Simulation summary

1. a free-standing (-111) film of 6 cation layers cut from monoclinic (P21/c) HfO2, bare, doped with 1 Al for Hf and 1 F for O per 44 Å² cell, dopants in the second cation layer: PBEsol on r2SCAN+rVV10 geometries (remark: the same calculation in r2SCAN+rVV10 missed its lab check) Al segregation energy with respect to the middle of the slab (negative values favor segregation) -0.261 eV per Al
2. freestanding ZrO₂ membrane with (1̄11) faces and 6 cation layers, derived from the monoclinic P21/c polymorph, bare, doped with 1 Al for Zr and 1 interstitial H per 44 Å² cell, dopants in the outermost cation layer: LDA on r2SCAN+rVV10 geometries (remark: the same calculation in r2SCAN+rVV10 missed its lab check) Al segregation energy with respect to the middle of the slab (negative values favor segregation) -1.139 eV per Al